First-principles data

* SiH2(NHtBu)2 adsorbed on amorphous SiO2 with 4.1 OH per nm², coverage 0.69 per nm², intact: rev-vdW-DF2//r2SCAN+rVV10 (remark: the same calculation in r2SCAN+rVV10 missed its lab check; one small patch, and a learned potential made the glass; the surface is metastable, as it has a lower form) binding energy to the surface (negative if bound) -1.16 eV
* AlH2(acac) adsorbed on Al/Sc-terminated Al3Sc(111), acac: acetylacetonate: rev-vdW-DF2 (remark: this method missed its lab check) ΔE_ads (negative for stable adsorption) -1.77 eV, E_f (vs. Al(s), CH4(g), H2O(g), H2(g)) 2.46 eV
* GaN(10-10) with one OH on each top Ga and one H on each top N, with adsorbed AlCl3, coverage 1.01 per nm², intact: HSE06-D3//r2SCAN+rVV10 (remark: not checked against measurements; counts from the monomer, though the vapour can be largely dimers; at best metastable, as a reacted form is lower in r2SCAN+rVV10) binding energy to the surface (negative if bound) -2.51 eV
* adsorbed H2 on bare Ir(111), coverage 0.98 per nm², intact: r2SCAN+rVV10 (remark: this method missed its lab check; at best metastable, as a reacted form is lower in r2SCAN+rVV10) binding energy to the surface (negative if bound) -0.06 eV
* CoCp(CO)2 adsorbed on bare Ni(111), coverage 1.20 per nm², intact: r2SCAN+rVV10 (remark: this method missed its lab check) binding energy to the surface (negative if bound) -2.84 eV
* HNMe2 adsorbed on Si(100)-(2×1), with one OH and one H on each dimer, and every OH on the same side of the row, coverage 0.85 per nm², intact: HSE06-D3//r2SCAN+rVV10 (remark: not checked against measurements) binding energy to the surface (negative if bound) -0.84 eV
* SiMe3(NMe2) adsorbed on β-Si3N4(0001) with 6.0 OH and 6.0 NH per nm², coverage 0.67 per nm², intact: rev-vdW-DF2//r2SCAN+rVV10 (remark: not checked against measurements; the surface is metastable, as it has a lower form) binding energy to the surface (negative if bound) -0.92 eV
* adsorbed HCHO on Si-terminated tetragonal WSi2(112): RPBE//rev-vdW-DF2 (remark: the same calculation in rev-vdW-DF2 missed its lab check) ΔE_ads (negative for stable adsorption) -1.27 eV, formation energy w.r.t. CH4(g) + H2O(g) + H2(g) 1.10 eV
* Al(iPr-amd)Cl2 adsorbed on Al-terminated θ-CuAl2(001), iPr-amd: N,N'-diisopropylacetamidinate: RPBE//rev-vdW-DF2 (remark: the same calculation in rev-vdW-DF2 missed its lab check) ΔE_ads (negative for stable adsorption) 1.07 eV, formation energy relative to Al(s), CH4(g), NH3(g), HCl(g) and H2(g) 6.03 eV
* N2H4 on Ru(0001) precovered with 0.25 ML O in hcp sites, (2×2) cell, coverage 0.99 per nm², intact: RPBE (remark: not checked against measurements) binding energy to the surface (negative if bound) -0.91 eV
* N,N'-dimethyl-2,4-pentanediimine (enamine) adsorbed on hydroxylated α-Al2O3(0001), with 15.3 bridging OH per nm², coverage 0.73 per nm², intact: HSE06-D3//r2SCAN+rVV10 (remark: not checked against measurements) binding energy to the surface (negative if bound) -1.17 eV
* CO(ads) on bare monoclinic-phase HfO2(-111), coverage 0.76 per nm², intact: RPA+rSE@PBEsol//r2SCAN+rVV10 (remark: not checked against measurements) binding energy to the surface (negative if bound) -0.61 eV
* C6H6 adsorbed on Mo(110) precovered with 10.7 O per nm², 1.12 nm² cell: r2SCAN+rVV10//rev-vdW-DF2 (remark: the same calculation in rev-vdW-DF2 missed its lab check on clean surfaces; the layer rearranges into a higher form than its reference, and a lower one may exist; the layer has a lower arrangement that the search missed) ΔE_ads (negative for stable adsorption) -1.91 eV, change in adsorption energy relative to the clean surface (positive = weaker binding) 0.89 eV
* Ti(CH3)2Cp2 adsorbed on Si-terminated C49-TiSi2(021) (axes a < c < b): RPBE//rev-vdW-DF2 (remark: the same calculation in rev-vdW-DF2 missed its lab check) ΔE_ads (negative for stable adsorption) 0.00 eV, formation energy referenced to solid Ti and gas-phase CH4 and H2 13.33 eV
* adsorbed Al(CH3CH(CH2)CH3)2Cl on the Al–Co-terminated (110) surface of CoAl: RPBE//rev-vdW-DF2 (remark: the same calculation in rev-vdW-DF2 missed its lab check; some starts fell apart, so it may be short-lived) ΔE_ads (negative for stable adsorption) -0.20 eV, E_f (vs. Al(s), CH4(g), HCl(g), H2(g)) 5.05 eV
* HCOOH on clean RuO2(110), coverage 0.85 per nm², intact: rev-vdW-DF2 (remark: the same calculation in r2SCAN+rVV10 missed its lab check; at best metastable, as a reacted form is lower in r2SCAN+rVV10) binding energy to the surface (negative if bound) -1.30 eV
* adsorbed CH3 on bare W(110), coverage 0.88 per nm², intact: RPBE (remark: the same calculation in r2SCAN+rVV10 missed its lab check) binding energy to the surface (negative if bound) -2.12 eV
* C5Me5H adsorbed on bare Cu(111), coverage 1.14 per nm², intact: vdW-DF2 (remark: the same calculation in r2SCAN+rVV10 missed its lab check) binding energy to the surface (negative if bound) -0.77 eV
* pyrrole adsorbed on bare cubic TaN(100), distorted, coverage 0.65 per nm², intact: r2SCAN+rVV10 in VASP (remark: this method missed its lab check; the thin slab distorts; the surface is metastable, as it has a lower form) binding energy to the surface (negative if bound) -2.04 eV
* Ni(iPr-amd)2 adsorbed on Ni/Si-terminated NiSi(111) precovered with 2.6 H per nm², 1.54 nm² cell, iPr-amd: N,N'-diisopropylacetamidinate: rev-vdW-DF2 (remark: this method missed its lab check on clean surfaces; the surface itself rearranges; the layer rearranges into a higher form than its reference, and a lower one may exist) ΔE_ads (negative for stable adsorption) -2.93 eV
* CO on Rh(211) with 7.5 preadsorbed O atoms per nm², 1.07 nm² cell: r2SCAN+rVV10//rev-vdW-DF2 (remark: the same calculation in rev-vdW-DF2 missed its lab check on clean surfaces; the slab's lower magnetic state isn't used) ΔE_ads (negative for stable adsorption) -1.86 eV, change in adsorption energy relative to the clean surface (positive = weaker binding) 0.50 eV
* SiMe3Cl adsorbed on bare CoSi2(111), ending in a Si-Co-Si trilayer, coverage 0.91 per nm², intact: rev-vdW-DF2 (remark: not checked against measurements) binding energy to the surface (negative if bound) -0.40 eV
* N2 adsorbed on bare Co(0001), coverage 1.19 per nm², intact: vdW-DF2 (remark: the same calculation in r2SCAN+rVV10 missed its lab check) binding energy to the surface (negative if bound) -0.28 eV
* Al(CH3)I2 adsorbate on Al3Ti(110), Al-terminated: optB88-vdW//rev-vdW-DF2 (remark: the same calculation in rev-vdW-DF2 missed its lab check; some starts fell apart, so it may be short-lived) ΔE_ads (negative for stable adsorption) -1.99 eV, E_f (vs. Al(s), CH4(g), HI(g), H2(g)) -3.50 eV